Task: estimate the rev-vdW-DF2//r2SCAN+rVV10 result for the reaction BuSH → SBu* + H* (by S-H scission, opening one of the surface's Si-N bonds; BuSH = butanethiol) on β-Si3N4(0001) with 6.0 OH and 6.0 NH per nm² (1.50 nm² cell) (remark: r2SCAN+rVV10 missed its lab check on barriers; a higher saddle may lie on the way; a lower path may exist; the slab has a lower form).
Answer: surface reaction barrier starting from the adsorbed state 2.33 eV and apparent barrier (transition state vs. separated reactants) 1.79 eV

Q: What does r2SCAN-D4//ωB97X-D3(BJ) give for the polar dissociation of an isolated CHCl2Br molecule to CCl2Br⁺ and H⁻ by electron impact (remark: not checked against measurements)?
A: The 0 K thermochemical threshold energy is 10.97 eV.

Task: estimate the r2SCAN-D4//ωB97X-D3(BJ) result for the gas-phase dissociative electron attachment e⁻ + AlHEt → AlEt + H⁻ (remark: not checked against measurements).
Answer: 0 K thermochemical threshold energy 1.57 eV

Task: estimate the a collision-limit estimate on CCSD(T)//PBE0-D3(BJ) with Lindemann falloff result for the gas-phase reaction CH3N(CH3)CH2C(CH3)O → CH3N(CH2)CH3 + CH3CO (remark: not checked against measurements).
Answer: decadic logarithm of the maximum rate coefficient in s⁻¹ at 300 °C in 100 Pa of N2 -8.1

Task: estimate the transition-state theory on PBE0-D3(BJ) result for the gas-phase reaction GeCl3(OiPr) → GeCl3(OH) + propene (remark: not checked against measurements).
Answer: log10 k∞ (s⁻¹) at 200 °C -10.5, log10 k∞ (s⁻¹) at 300 °C -6.3 and log10 k∞ (s⁻¹) at 400 °C -3.3

Task: estimate the HSE06 ΔSCF on r2SCAN+rVV10 geometries result for a surface O atom (bonded to 4 Mg, and to Zr of the adsorbate; 0.6 Å above the adsorbate-free surface's top heavy atom) beside intact adsorbed ZrCp(NMe2)3 on clean MgO(100) (coverage 0.71 per nm²) (remark: its lab check passed, but had no case like this; a bond of the surface opens).
Answer: O 1s BE (vs. E_vac of the adsorbate-free surface, one-point calibration to experiment) 533.82 eV and O 1s chemical shift referenced to the substrate's own O 1s line 0.12 eV

Task: estimate the RPBE ΔSCF on r2SCAN+rVV10 geometries result for a Cl atom (in Cl2HSi; bonded to Si; one of 2 alike) of reacted SiHCl3 (split into Cl2HSi (on Cu) and Cl (on Cu)) on bare Cu(111) slab (coverage 1.14 per nm²) (remark: its lab check passed, but had no case like this; other products may be lower).
Answer: Cl 2p3/2 core-electron binding energy (CEBE) from EF on a scale anchored to one measured line 198.98 eV

Q: What does harmonic transition-state theory on r2SCAN+rVV10//rev-vdW-DF2 give for the reaction CH4* → CH3* + H* on Al-terminated RuAl(100) precovered with 5.6 CH3 per nm² (1.07 nm² cell) (remark: the same calculation in rev-vdW-DF2 missed its lab check on clean surfaces' barriers)?
A: The log10 kf(200 °C) in s⁻¹ is -3.5, the log10 kf(300 °C) in s⁻¹ is -1.0, the log10 kf(400 °C) in s⁻¹ is 0.7 and the log10(sr) at 300 °C, with sr the reactive sticking coefficient without blocking by the layer is -13.1.

Q: What does r2SCAN-D4//ωB97X-D3(BJ) give for gaseous Fe(chd)(CO)2 (name: dicarbonyl(1,3-cyclohexadiene)iron) (remark: not checked against measurements; the double hybrid and the other functionals disagree; a ground state's spin is unsure)?
A: The vertical ionization energy is 7.47 eV and the adiabatic electron affinity Eea is 1.81 eV.

Q: What does optB88-vdW//rev-vdW-DF2 give for SiH2F2 adsorbed on the W(110) surface (remark: the same calculation in rev-vdW-DF2 missed its lab check)?
A: The adsorption energy (negative values indicate binding) is -2.13 eV and the reaction energy to form it from the gases HF, SiH4 and H2 is -4.72 eV.

Q: What does scalar-relativistic ωB97M-V give for a neutral Zn atom interacting with a neutral Ba atom in vacuum (lowest electronic state found, relative to the separate atoms) (remark: not checked against measurements)?
A: The pair interaction energy at an interatomic distance of 0.3 Å is 9905.6 eV, the pair interaction energy at an interatomic distance of 0.35 Å is 6684.1 eV, the pair interaction energy at an interatomic distance of 0.4 Å is 4676.8 eV, the pair interaction energy at an interatomic distance of 0.45 Å is 3282.1 eV, the pair interaction energy at an interatomic distance of 0.5 Å is 2357.9 eV and the pair interaction energy at an interatomic distance of 0.6 Å is 1314.9 eV.

Task: estimate the r2SCAN+rVV10//rev-vdW-DF2 result for the loss of one H atom from adsorbed CHCHCHCHCHCO to the Rh(111) surface, leaving CCHCHCHCHCO* and H* (remark: the same calculation in rev-vdW-DF2 missed its lab check; the slab's lower magnetic state isn't used).
Answer: barrier height from the adsorbed reactant to the transition state 0.32 eV

Q: What does rev-vdW-DF2//r2SCAN+rVV10 give for the reaction O-H* + SiMe3(NMe2) → O-SiMe3* + HNMe2 (first ligand exchange) on α-quartz SiO2(10-10) with 7.6 vicinal silanols per nm² (1.31 nm² cell) (remark: r2SCAN+rVV10 missed its lab check on barriers; a barrierless path may exist; a higher saddle may lie on the way; a lower path may exist; other bonds change too; the saddle covers only a later part of the step)?
A: The activation energy of the reverse reaction starting from the adsorbed products is 1.73 eV and the overall reaction barrier, maximum energy rise from any state to a subsequent state, including product desorption is 1.02 eV.

Task: estimate the ωB97M-V/SMD//B3LYP-D4 result for the breaking of the W-O bond in a cluster model of WO3, WO2(OH)-OWO2OH, by HF with H3O⁺ participation in the aqueous phase (3 further explicit waters, etchant at 1 mol/L, its parts already together, a path on which the metal first binds the new group) (remark: this method missed its lab check; includes the metal's uptake of water; the metal may hold too few waters; forms with a further bridge, which can be much lower, were left out).
Answer: relative Gibbs energy of the pre-reactive complex (25 °C, separated reactants as zero) 17.9 kJ/mol, free energy of TS1 (W–F formation with H transfer) relative to the isolated reactants at 25 °C 21.8 kJ/mol, Gibbs energy change at 25 °C from the separated reactants to the first intermediate (bond uncleaved, metal bearing a new group other than water) -56.7 kJ/mol, free energy of the hydrogen-transfer transition state TS2 with respect to the isolated reactants at 25 °C -41.5 kJ/mol, second-intermediate free energy referenced to the free reactants (bond not yet broken, entering group other than water bonded to the metal, 25 °C) -44.3 kJ/mol and free energy at 25 °C of the third activated complex (cleavage of the W-O bond) with the separated reactants taken as zero -7.7 kJ/mol

Q: What does ωB97M(2)//PBE0-D3(BJ) give for the gas-phase reaction Ge2H6 + NH3 → GeH2(GeH3)(NH2) + H2 (remark: not checked against measurements; the barrier from the reactants' complex may be much higher)?
A: The single-step enthalpy of the transition state relative to separated reactants at 298 K is 205.9 kJ/mol.

Q: What does PBE0-D3(BJ)/SMD//B3LYP-D4 give for the aqueous oxidation of the Si-Si bond of SiH(SiH3)2-SiH3 (a cluster model of silicon) by H2O2 (3 further explicit waters, etchant at 1 mol/L, multistep oxidation) (remark: this method missed its lab check)?
A: The relative Gibbs energy of the pre-reactive complex (25 °C, separated reactants as zero) is 30.1 kJ/mol, the Gibbs free energy of the intermediate (bond intact) relative to the separated reactants at 25 °C is 95.8 kJ/mol, the ΔG‡ of TS2 for Si–O formation with Si–Si cleavage, O–O cleavage and H transfer at 25 °C, measured from the separated reactants is 118.8 kJ/mol and the G_rel of the product complex (25 °C, reference: infinitely separated reactants) is -426.0 kJ/mol.

Task: estimate the r2SCAN+rVV10 result for an inhibitor layer of acetone (bound by acetone → C3H5O* + ½ H2) on Mo(110) (clean surface) (1.54 nm² cell, 0.7 molecules per nm²).
Answer: work function Φ 4.39 eV

Q: What does r2SCAN ΔSCF give for Li on Zn's site next to Si on Ga's site in InGaZnO4 [P2/m] (Ga and Zn ordered in rows, charge 0, atom: O with 1 Si at 1.64 Å, 1 Ga at 1.95 Å and 1 Li at 2.19 Å, 1.6 Å from the defect) (remark: such values missed their lab check)?
A: The O 1s core-level shift relative to the same site in the perfect crystal is 0.39 eV, the O 1s binding energy minus its site-averaged value in the defect-free lattice is 0.65 eV, the initial-state term of ΔEB(O 1s) (defective minus perfect crystal, same site) is -0.08 eV and the screening contribution to the O 1s binding-energy shift with respect to the corresponding site in the pristine crystal is 0.47 eV.

Task: estimate the HSE06 at r2SCAN's lattice result for a H–H defect pair (H_{i}–H_{i}) in elemental silicon (charge 0, nearly D2d symmetry, local vibrational mode: the 2nd highest of 4, mainly a rattling of the whole H2 molecule).
Answer: ω_harm (64-site cell, 1 k-point) 758 cm⁻¹

Q: What does r2SCAN on HSE06 geometries give for interstitial Co in wurtzite GaN [P63mc] (charge +1, spin 1, about C3v symmetry, nucleus: Ga with 4 N at 1.86 to 2.06 Å and 1 Co at 2.26 Å, 2.26 Å from the atom with the most spin, mean of 3 alike)?
A: The nuclear quadrupole coupling constant (NQCC) of gallium-69 is -47.9 MHz and the integrated spin magnetization in the atom's Voronoi volume is -0.006 electrons.

Q: What does ωB97X-D3(BJ) give for gaseous InMe2(NiPr2) (name: (diisopropylamido)dimethylindium)?
A: The Hirshfeld partial charge on indium is 0.58 e, the Hirshfeld partial charge on each Me ligand is -0.18 e and the Hirshfeld charge on the diisopropylamido ligand is -0.21 e.

Q: What does r2SCAN+rVV10 give for the reaction Cl* + H* → HCl(g) (recombinative desorption) at the two atoms of one dimer (Ge-Cl and Ge-H) on otherwise clean Ge (001)-2×1 surface with −3.0% in-plane lattice strain (2.41 nm² cell) (remark: not checked against measurements)?
A: The E_rxn to fully separated products is 1.91 eV, the energy change of reaction up to the adsorbed products is 1.59 eV and the E_des of the gaseous product is 0.32 eV.

Q: What does HSE06 band edges on the r2SCAN+rVV10 line-up give for the short-circuited TiN(111)/wz-Al0.67Sc0.33N(0001)/TiN(111) heterostructure with each electrode terminated by its N plane (8 cation planes thick, ordered alloy with zigzag chains of the rarer cation, rock-salt TiN strained to fit the film, abrupt single-domain model) (remark: this method missed its lab check; the electrode is strained by up to 5.6%)?
A: The n-type SBH (polarization away from the interface) is 2.84 eV, the n-type SBH (polarization into the interface) is 2.86 eV, the hole barrier Φh at the interface with negative bound polarization charge is 1.35 eV and the hole SBH at the interface on the head side of the polarization vector is 1.33 eV.

Q: What does DFT-r2SCAN give for C trapped at a vacancy of Si in CoSi [P213] (C next to 7 Co)?
A: The shortest carbon-cobalt distance is 2.02 Å and the off-centre distance of carbon from the closest ideal silicon site (vacated) is 0.21 Å.

Q: What does PBE0-D3(BJ)/SMD//B3LYP-D4 with no outer waters give for the aqueous conversion of [Ba(C4H4O6)(H2O)7] (distorted bicapped square antiprismatic, singlet, ligand bound by 2 alcohol OH and 1 carboxyl O, protonated at coordinated alcohol O ×2) to [Ba(C4H4O6)(H2O)6] (capped square antiprismatic, singlet, ligand bound by 2 alcohol OH and 1 carboxyl O, protonated at coordinated alcohol O ×2) (balanced by liquid water; ligand, in any protonation state: L-tartrate) (remark: not checked against measurements)?
A: The standard free energy change ΔG° at 25 °C is -10.7 kJ/mol.

Task: estimate the r2SCAN + Landauer transport result for P-for-Ni substitution at the (101) twin boundary of MnP-structure NiSi (1.98 solute atoms per nm²) (remark: this method missed its lab check on pure metals' clean boundaries; a lower structure may exist; may not be converged).
Answer: added area-specific resistance vs. the undoped boundary -0.23 fΩ m², specific resistance 1.45 fΩ m², average electron reflection coefficient 47.5 % and area-normalized Landauer conductance 0.3281 ×10¹⁵ S/m²

Task: estimate the DFT-r2SCAN result for polar orthorhombic (Pca21) Hf0.5Zr0.5O2 with Sr on 3.12% of the cation sites and compensating vacancies on 1.56% of the O sites ((001) film at 0% biaxial strain, one quasi-random Zr16Hf15SrO63 cell, single domain, axis 1 the long one and 3 along the polarization as counted from fluorite) (remark: not checked against measurements).
Answer: piezoelectric constant e33 -1.32 C/m², piezoelectric constant e31 -1.70 C/m², piezoelectric constant e32 -1.71 C/m², piezoelectric constant e15 -0.30 C/m² and piezoelectric constant e24 0.60 C/m²

Task: estimate the PBE0-D3(BJ)//ωB97X-D3(BJ) result for the SiH3⁺ + Si(SiH3)3 + 2e⁻ fragmentation channel of gas-phase Si5H12 under electron impact (remark: not checked against measurements).
Answer: 0 K thermochemical threshold energy 11.28 eV

Q: What does PBE0-D3(BJ)//ωB97X-D3(BJ) give for the appearance of Cd⁺ from gas-phase CdS under electron impact (co-products: S + 2 e⁻) (remark: not checked against measurements)?
A: The 0 K thermochemical threshold energy is 9.84 eV.

Q: What does LAK on r2SCAN geometries give for a metal with a share of the trapped electrons at an O vacancy holding one H (charge -1; with two electrons trapped on metals) in amorphous Ga-Zn-O with Ga:Zn = 1:2 (remark: such values missed their lab check; a learned potential made the glass; some sites include a lasting rearrangement of the glass; most sites are probably less stable than at charge +1)?
A: The arithmetic mean of the unsigned ⁷¹Ga quadrupole couplings C_Q (eQV_zz/h) at 4 such gallium sites is 26.6 MHz, the minimum magnitude of C_Q(⁷¹Ga) over 4 such Ga sites is 20.8 MHz, the ⁷¹Ga QCC magnitude (C_Q), max. of 4 sites where the metal is Ga is 34.0 MHz and the 1σ dispersion of the absolute quadrupole coupling constant C_Q of gallium-71 over 4 sites occupied by gallium is 5.5 MHz.

Task: estimate the DFT-HSE06 result for an O vacancy (charge +1; the missing O was bonded to 2 Ga and 1 Zn; nearest metals Ga at 1.8 Å, Ga at 1.8 Å, Zn at 2.7 Å, Ga at 3.5 Å and Zn at 3.5 Å) in amorphous In-Ga-Zn oxide (In:Ga:Zn = 2:3:1) (remark: not checked against measurements; a learned potential made the glass).
Answer: energy above the average of the two neighbouring charge states (positive values indicate a form that is never stable) 1.65 eV

Task: estimate the harmonic transition-state theory on RPBE//rev-vdW-DF2 result for TiH(CH3)Cl2* + H* → Ti(CH3)Cl2* + H2* over the Al-terminated γ-TiAl (110) surface (remark: may include the slab's own magnetism; the saddle is only one stage's, and another may be higher; DFT didn't follow the whole path).
Answer: 300 °C reverse rate constant per site at unit coverages, log10(k/s⁻¹) 4.4